Calculations on BaCu(CO3)F2 in P63/m with r2SCAN meta-GGA yield a saturation magnetic polarisation Js of 0.12 T.